Within RPBE//rev-vdW-DF2, the formation of AlH3* and N(CH3)3* from AlH3(N(CH3)3)* on the Al3Ta(110) surface terminated by Al atoms is found to have a forward activation barrier from the adsorbed reactant of 0.46 eV and an ETS − E(gas-phase reactant) of -0.30 eV.
the dissociation of adsorbed CF3CHO into adsorbed CF3CO and H on Ir(111) was studied in rev-vdW-DF2 (remark: this method missed its lab check; the saddle is mainly another motion than the bond's breaking), where its forward activation barrier from the adsorbed reactant equals 0.18 eV and its ETS − E(gas-phase reactant) equals -0.95 eV.
Within r²SCAN+rVV10//rev-vdW-DF2, the dissociation of adsorbed CH2CHCHCH2O into adsorbed CH2CHCHCHO and H on Ru(0001) (remark: the same calculation in rev-vdW-DF2 missed its lab check) is found to have a forward activation barrier from the adsorbed reactant of 0.48 eV.
the surface reaction TaNF(ads) → TaF(ads) + N(ads) on ε-TaN(10-11) with N termination was studied in RPBE//rev-vdW-DF2 (remark: the saddle has no imaginary mode on a rigid slab), where its forward activation barrier from the adsorbed reactant equals 1.35 eV.
the reaction cyclo[C(CH3)(SiH)CHCHCHCH]* → (MeCp)* + SiH* on Sc/Si-terminated ScSi(010) (axes c < a < b) was studied in r²SCAN+rVV10//rev-vdW-DF2 (remark: the same calculation in rev-vdW-DF2 missed its lab check; the program warned about an electronic state), where its forward activation barrier from the adsorbed reactant equals 0.28 eV.
the elementary step CH3NH* → CH2NH* + H* at the Al/Ir-terminated (110) surface of IrAl was studied in optB88-vdW//rev-vdW-DF2 (remark: the same calculation in rev-vdW-DF2 missed its lab check), where its forward activation barrier from the adsorbed reactant equals 0.75 eV.
the reaction MoOBr4* → MoBr4* + O* on Mo/N-terminated β-Mo2N(001) was studied in RPBE//rev-vdW-DF2 (remark: the path may rise further; a much lower path may exist; only an estimate, as no saddle converged; further bonds break past the saddle), where its forward activation barrier from the adsorbed reactant equals 1.82 eV and its ETS − E(gas-phase reactant) equals -2.57 eV.
Within rev-vdW-DF2, the elementary step cyclo[C(CHCH2)CHCHCHCHCH]* → cyclo[C(CHCH)CHCHCHCHCH]* + H* on the Mo(110) surface (remark: this method missed its lab check) is found to have a forward activation barrier from the adsorbed reactant of 0.62 eV and an ETS − E(gas-phase reactant) of -3.42 eV.
CH3NH* → CH2NH* + H* on the Si-terminated C54-TiSi2(111) surface was studied in RPBE//rev-vdW-DF2, where its forward activation barrier from the adsorbed reactant equals 1.47 eV.
the surface reaction AlCl3(a) → AlCl2(a) + Cl(a) on the Al termination of θ-CuAl2(001) in the presence of preadsorbed Cu (21.9 atoms per nm²) (in-plane cell area 1.46 nm²) was studied in RPBE//rev-vdW-DF2 (remark: the surface itself rearranges; the layer rearranges into a lower form than its reference; an adsorbed state may be short-lived; the layer has a lower arrangement that the search missed; the barrier may be too high, as the path starts above the reactants' lowest state; the saddle has no imaginary mode on a rigid slab; counts from the reactant's rearranged layer; the top may be too high, as its layer is in a higher form than the reactant's; the layer is metastable; the saddle is mainly another motion than the bond's breaking), where its forward activation barrier from the adsorbed reactant equals 1.47 eV.
Within RPBE//rev-vdW-DF2, the surface reaction cyclo[CH(SiCl)CHCHCHCH](ads) → Cp(ads) + SiCl(ads) on tetragonal MoSi2(112) with Si termination (remark: the surface itself rearranges) is found to have a forward activation barrier from the adsorbed reactant of 0.75 eV.
Within optB88-vdW//rev-vdW-DF2, the reaction Rh(CH2CHCCH2)(Cp)* → Rh(Cp)* + CH2CHCCH2* on Rh(211) (remark: the same calculation in rev-vdW-DF2 missed its lab check) is found to have a forward activation barrier from the adsorbed reactant of 0.03 eV.
the H dissociation step SiHN(C(CH3)(NCH(CH3)2))(CH(CH3)2)(ad) → SiN(C(CH3)(NCH(CH3)2))(CH(CH3)2)(ad) + H(ad) on the Co/Si-terminated CoSi(100) slab was studied in rev-vdW-DF2 (remark: this method missed its lab check), where its forward activation barrier from the adsorbed reactant equals 0.42 eV.
the CH2OH* → CH2* + OH* reaction on silicon-terminated IrSi(011) (axes b < a < c) was studied in r²SCAN+rVV10//rev-vdW-DF2 (remark: the same calculation in rev-vdW-DF2 missed its lab check), where its forward activation barrier from the adsorbed reactant equals 0.10 eV.
Within rev-vdW-DF2, the dissociation AlCl* → Al* + Cl* on Al/Ni-terminated NiAl(110) (remark: this method missed its lab check; the saddle has no imaginary mode on a rigid slab) is found to have a forward activation barrier from the adsorbed reactant of 1.11 eV and an ETS − E(gas-phase reactant) of -1.22 eV.
Within r²SCAN+rVV10//rev-vdW-DF2, the reaction Al(acac)* → Al* + acac* on Al/Sc-terminated Al3Sc(111) (acac: acetylacetonate) (remark: the same calculation in rev-vdW-DF2 missed its lab check; DFT didn't follow the whole path) is found to have a forward activation barrier from the adsorbed reactant of 1.05 eV.